At the r2SCAN+rVV10//rev-vdW-DF2 level, the CF$_3$C(O)CHC(CF)O adsorbate on Ru(0001) (remark: the same calculation in rev-vdW-DF2 missed its lab check) shows a formation energy (against H2O(g), CH4(g), HF(g) and H2(g)) of 7.90 eV.
According to DD-RSH-CAM, a Co dopant on a Ti site (CoTi) in cubic SrTiO$_3$ in Pm$\bar{3}$m (remark: this method missed its lab check on levels) has a zero phonon line (hole capture at charge -2) of 2.20 eV, a relaxation energy (hole capture at charge -2) of 1.06 eV, a mean phonon energy (hole capture at charge -2) of 91 meV, a classical barrier to nonradiative capture (hole capture at charge -2) of 0.30 eV, an emission peak if radiative (hole capture at charge -2) of 1.14 eV and an emission width at 300 K (hole capture at charge -2) of 0.75 eV.
According to a mean-field microkinetic model on r2SCAN+rVV10//rev-vdW-DF2 (worse than guessing on published processes), thermal ALD of CoSi2 on Si-terminated CoSi2(111) from Co(EtCp)2, then SiH2I2 (doses: 10 Pa for 2 s then 100 Pa for 10 s, with 5 s purges) (remark: this model missed its lab check; growth from the precursor alone may be false; the model has no sink for the precursor's carbon, so any that stays limits growth; no growth of CoSi2, with solid SiC favoured; that may be false, as this functional puts deposition too far uphill) has a net Co growth per cycle (100 °C) of 0.00 atoms/nm² and a net Si growth per cycle (100 °C) of 0.00 atoms/nm².
At the B2GP-PLYP-D3(BJ)//ωB97X-D3(BJ) level, electron-attachment-induced dissociation of gaseous ClF into Cl⁻ and a neutral fluorine atom (remark: not checked against measurements) shows a thermochemical threshold energy at 0 K of -1.08 eV.
According to RPBE ΔSCF on r2SCAN+rVV10 geometries, a surface Ru atom (bonded to 6 Al and 4 Ru, and to C of the adsorbate; 0.1 Å above the adsorbate-free surface's top heavy atom; one of 2 alike) beside intact adsorbed CH3 on pristine RuAl(110) (coverage 1.00 per nm²) (remark: its lab check passed, but had no case like this) has a core-level Ru 3d5/2 binding-energy shift (relative to the substrate's own line) of 0.08 eV.
At the RPBE ΔSCF on r2SCAN+rVV10 geometries level, a surface Rh atom (bonded to 9 Rh, and to F of the adsorbate; level with the adsorbate-free surface's top heavy atom; one of 8 alike) beside reacted NF3 (split into N (on Rh) and 3 × F (on Rh)) on bare Rh(111) surface (coverage 1.01 per nm²) (remark: its lab check passed, but had no case like this; other products may be lower) shows a core-level Rh 3d5/2 binding energy (from the Fermi level, calibrated to one measured line) of 306.85 eV and a core-level Rh 3d5/2 binding-energy shift (relative to the substrate's own line) of -0.37 eV.
According to LAK on r2SCAN geometries, an O atom (bonded to 1 In and 2 Zn; to 2 In and 2 Zn without the defect; 2.56 Å from the defect) at an O vacancy holding two H (charge 0; as two H on metals; the missing O was bonded to 4 In; nearest metals In at 2.3 Å, In at 2.6 Å, In at 2.6 Å, In at 2.8 Å and Zn at 3.0 Å) in non-crystalline In-Zn oxide of metal composition In:Zn = 1:2 (remark: such values missed their lab check; a learned potential made the glass) has a quadrupole coupling C_Q of ¹⁷O of 4.13 MHz.
According to harmonic transition-state theory on r2SCAN+rVV10//rev-vdW-DF2, the decomposition of surface-bound CHNH to surface-bound CH and NH on silicon-terminated NbSi$_2$(10$\bar{1}$2) (remark: the same calculation in rev-vdW-DF2 missed its lab check on barriers) has a log10 of the forward rate constant in s⁻¹ (200 °C) of 7.1, a log10 of the forward rate constant in s⁻¹ (300 °C) of 8.2 and a log10 of the forward rate constant in s⁻¹ (400 °C) of 9.0.
At the optB88-vdW//r2SCAN+rVV10 level, the reaction RuO4 → RuO3* + O* at a full inhibitor layer of acetylacetone (enol) (bound by Hacac → C5H7O2* + ½ H2; 3.4 per nm²), less one molecule per cell, on pristine TiN(100) (1.78 nm² cell) (remark: not checked against measurements; its electronic state is in doubt; other bonds change too) shows a reaction energy (from the separated reactants to the adsorbed products) of -6.61 eV.
At the r2SCAN with HSE06 band edges level, a C dopant on a N site (CN) in Si$_2$ON$_2$ in Cmc2$_1$ (with the pure elements as reservoirs) (remark: not checked against measurements) shows a formation energy with Fermi level in mid gap of 3.28 eV and a most stable charge with Fermi level in mid gap of -1 e.
According to rev-vdW-DF2//r2SCAN+rVV10, XeF$_2$ on the hydroxylated ($\bar{1}$11) facet of monoclinic-phase HfO$_2$ bearing both terminal (2.3 nm⁻²) and bridging (2.3 nm⁻²) OH (coverage 0.76 per nm², intact) (remark: not checked against measurements; at best metastable, as a reacted form is lower in r2SCAN+rVV10) has an adsorption energy (negative if bound) of -0.85 eV.
At the PBEsol on rescaled r2SCAN geometries level, Ir in Fm$\bar{3}$m (remark: not checked against measurements) shows a bulk ballistic conductance per area at 300 K (along [110]) of 2.04 ×10¹⁵ S/m².
At the r2SCAN+rVV10 level, a surface Si atom (bonded to 4 Ni and Si, and to N and Si of the adsorbate; 0.1 Å above the adsorbate-free surface's top heavy atom) beside intact adsorbed SiH3(NiPr2) on bare NiSi(010), in the setting Pnma, whose b is the shortest axis (coverage 0.89 per nm²) (remark: the thin slab distorts; the surface is metastable, as it has a lower form) shows a shortest bond length Si-Ni of 2.32 Å, a longest bond length Si-Ni of 2.54 Å, a bond length Si-Si of 2.49 Å, a bond length Si-N (to the adsorbate) of 2.17 Å and a bond length Si-Si (to the adsorbate) of 2.62 Å.
According to r2SCAN, Y,Ti-codoped polar orthorhombic (Pca2_1) Hf$_{0.5}$Zr$_{0.5}$O$_2$ with Y on 12.5% and Ti on 6.25% of the cation sites and compensating vacancies on 3.12% of the O sites (stress-free, one quasi-random Hf13Zr13Y4Ti2O62 cell, single domain, axis 1 the long one and 3 along the polarization as counted from fluorite) (remark: not checked against measurements) has a piezoelectric constant d33 of -0.8 pm/V, a piezoelectric constant d31 of -1.7 pm/V, a piezoelectric constant d32 of -0.9 pm/V, a piezoelectric constant d15 of -0.3 pm/V, a piezoelectric constant d24 of 10.7 pm/V and a piezoelectric constant d33,f of a clamped film (along c) of -1.50 pm/V.
At the r2SCAN level, the nearest metal to an H on metal at an O vacancy holding one H (charge -1; with two electrons trapped on metals) in amorphous In-Ga-Zn-O (In:Ga:Zn = 1:3:6) (remark: such values missed their lab check; a learned potential made the glass; some sites may ionize in a larger cell; most sites are probably less stable than at charge +1) shows a size of the quadrupole coupling C_Q of ⁷¹Ga (mean over 6 sites where that is Ga) of 23.5 MHz, a size of the quadrupole coupling C_Q of ⁷¹Ga (lowest of 6 sites where that is Ga) of 17.9 MHz, a size of the quadrupole coupling C_Q of ⁷¹Ga (highest of 6 sites where that is Ga) of 28.3 MHz and a scatter (1σ) of the size of the quadrupole coupling C_Q of ⁷¹Ga (over 6 sites where that is Ga) of 4.1 MHz.
At the RPBE ΔSCF on r2SCAN+rVV10 geometries level, a Co atom (bonded to 3 C and N, and to Al of the surface) of intact adsorbed Co(CO)3(NO) on pristine NiAl(110) (coverage 1.08 per nm²) (remark: not checked against measurements; less sure for a transition metal in a compound) shows a core-level Co 2p3/2 binding-energy shift (relative to Co bonded to N and 3 C in gaseous Co(CO)3(NO), after adding the adsorbate-free surface's work function) of -3.28 eV.
According to transition-state theory on rev-vdW-DF2//r2SCAN+rVV10, (cyclopentadienyl)tris(dimethylamido)hafnium adsorbed on a full inhibitor layer of pyrrole (bound by pyrrole → C4H4N* + ½ H2; 4.7 per nm²) on bare W(110) (1.48 nm² cell, gas at 10 Pa) (remark: not checked against measurements; with estimated vibrations) has a log10 of the equilibrium fractional coverage by the intact molecule, ignoring reactions (250 °C) of -7.2.
According to transition-state theory on optB88-vdW//r2SCAN+rVV10, the reaction Mo(CO)6 → Mo(CO)5* + CO at a full inhibitor layer of butylphosphonic acid (bound by BuPO3H2 + OH* → PC4H10O3* + H2O; 3.4 per nm²) on a-SiO$_2$ with a surface OH coverage of 4.1 per nm² (1.45 nm² cell, gas at 10 Pa) (remark: not checked against measurements; from a constrained structure, not a true saddle; one patch of a glass that a learned potential made; the slab has a lower form; with estimated vibrations) has a log10 of the rate constant of the reaction from the adsorbed state in s⁻¹ (250 °C) of -10.6.
At the r2SCAN level, ZrRhSn in P$\bar{6}$2c (r2SCAN structure) shows a mean Fermi velocity of 2.77 ×10⁵ m/s.
At the harmonic transition-state theory on r2SCAN+rVV10//rev-vdW-DF2 level, *CHNH → *HCN + *H over Mo(110) (remark: the same calculation in rev-vdW-DF2 missed its lab check on barriers) shows a log10 of the forward rate constant in s⁻¹ (200 °C) of 3.0, a log10 of the forward rate constant in s⁻¹ (300 °C) of 4.9, a log10 of the forward rate constant in s⁻¹ (400 °C) of 6.1 and a log10 of the backward rate constant in s⁻¹ (300 °C, per site at unit coverages) of -2.6.
At the PBEsol level, substitution of Si by Cl at the coincidence interface formed by the Si-terminated (111) surface of CoSi$_2$ and the (0001) surface of β-Si$_3$N$_4$ (one solute atom per 0.49 nm², matched at 4:1 surface cells, rotated by 0°, Si3N4 strained by -1.2% and -1.2%) (remark: not checked against measurements; an idealized interface, with no sites tried inside the Si3N4) shows a segregation energy from a substitutional site in bulk CoSi2 (negative if bound) (most stable site) of -0.36 eV.
According to LAK on r2SCAN geometries, an H atom (neighbours Ga at 1.59 Å (which has 3 O); nearest O at 2.75 and 2.82 Å) at an O vacancy holding two H (charge +2; as one H on metal and a hydroxyl; the missing O was bonded to 1 Ga and 3 Zn; nearest metals Ga at 1.7 Å, Zn at 2.1 Å, Zn at 2.2 Å, Zn at 2.7 Å and Ga at 3.0 Å) in amorphous In-Ga-Zn-O (In:Ga:Zn = 1:3:2) (remark: such values missed their lab check, which had only other elements; a learned potential made the glass; includes a lasting rearrangement of the glass) has a quadrupole coupling C_Q of ²H of 0.070 MHz and a field-gradient asymmetry η of 0.09.
At the B2GP-PLYP-D3(BJ)//ωB97X-D3(BJ) level, ReF$_4$⁺ formation from gas-phase ReOF$_4$ (e⁻ + ReOF$_4$ → ReF$_4$⁺ + O + 2e⁻) (remark: not checked against measurements) shows a thermochemical threshold energy at 0 K of 16.25 eV.
At the LAK level, Ba5Al5Pb in P-6m2 (r2SCAN structure) shows a ballistic conductance per area (across the (0001) plane) of 0.117 ×10¹⁵ S/m², a ballistic conductance per area (across the (10-10) plane) of 0.148 ×10¹⁵ S/m², a ballistic conductance per area (across the (11-20) plane) of 0.156 ×10¹⁵ S/m² and a ballistic conductance per area (across the (10-11) plane) of 0.158 ×10¹⁵ S/m².
At the PBEsol level, SrZn$_2$ in Imma (r2SCAN structure, axes a < c < b) shows a mean Fermi velocity of 5.42 ×10⁵ m/s.
According to ωB97M-V//ωB97X-D3(BJ), the gas-phase dissociative electron attachment e⁻ + MoMeF2 → MoF2 + CH3⁻ (remark: not checked against measurements) has a thermochemical threshold energy at 0 K of 2.59 eV.
At the B2GP-PLYP-D3(BJ)//ωB97X-D3(BJ) level, the gas-phase dissociative ionization e⁻ + MnMe2 → MnMe + CH3⁺ + 2 e⁻ (remark: not checked against measurements; a ground state's spin is unsure) shows a thermochemical threshold energy at 0 K of 12.47 eV.
At the harmonic transition-state theory on r2SCAN+rVV10//rev-vdW-DF2 level, the reaction NiCp2* → Ni(cyclo[CCHCHCHCH])(Cp)* + H* on Ni-terminated δ-Ni2Si(100) (axes b < a < c) (remark: the same calculation in rev-vdW-DF2 missed its lab check on barriers) shows a log10 of the forward rate constant in s⁻¹ (200 °C) of 3.7, a log10 of the forward rate constant in s⁻¹ (300 °C) of 5.4, a log10 of the forward rate constant in s⁻¹ (400 °C) of 6.6, a log10 of the backward rate constant in s⁻¹ (300 °C, per site at unit coverages) of -17.2 and a log10 of the reaction probability per collision from the gas (300 °C) of 0.0.
At the r2SCAN on r2SCAN+rVV10 geometries level, one H2O molecule in Al$_2$SiO$_5$ with an amorphous structure (at one cell's bottleneck, in a ring of 4 Al, 2 Si and 6 O atoms, centred 1.58 Å from the nearest atom of the undisturbed glass, closest contact H to O 1.35 Å) (remark: not checked against measurements; a learned potential made the glass; for the intact gas, which may also react with the glass; a lower path may be missing) shows a barrier to permeation (highest point of the easiest path through the glass, relative to the free gas) of 1.72 eV and a barrier to diffusion (highest point of the easiest path through the glass, relative to the lowest site) of 2.72 eV.
According to LAK on r2SCAN geometries, an In atom (with a share of the trapped electrons; neighbours O at 2.17, 2.23, 2.25 and 2.35 Å; nearest metal Ga at 2.70 Å; 1.94 Å from the defect) at an O vacancy (charge 0; the missing O was bonded to 1 In, 1 Ga and 1 Zn; nearest metals Ga at 1.5 Å, In at 1.9 Å, Zn at 3.0 Å, Zn at 3.4 Å and Zn at 3.7 Å) in InGaZnO$_4$ in a low-density amorphous state at 5.24 g/cm³ (remark: such values missed their lab check, which had only other elements; a learned potential made the glass) has a quadrupole coupling C_Q of ¹¹⁵In of 284 MHz and a field-gradient asymmetry η of 0.29.
According to LDA, o-HfO$_2$:Zr (Pca2₁, 25% of cations) with the dopants filling successive neighbouring cation planes stacked along [010] (stress-free, Hf24Zr8O64 cell, uniform polarization reversal through the tetragonal structure) (remark: the same calculation in r2SCAN+rVV10 missed its lab check; real films switch at far lower fields) has an intrinsic coercive field from the path's steepest slope (forward) of 17.2 MV/cm and an intrinsic coercive field from the path's steepest slope (backward) of 17.1 MV/cm.
According to r2SCAN-D4//ωB97X-D3(BJ), the gas-phase ion-pair formation e⁻ + Ir(cod) → Ir⁻ + cod⁺ + e⁻ (cod: 1,5-cyclooctadiene) (remark: not checked against measurements) has a thermochemical threshold energy at 0 K of 10.20 eV.